First-principles data

| Compound | Space group | Method | Total magnetic moment per atom [μB/atom] |
|---|---|---|---|
| Ca3Ni4Si4Ti3 | P-3m1, #164 | GGA-PBE | 0.00 |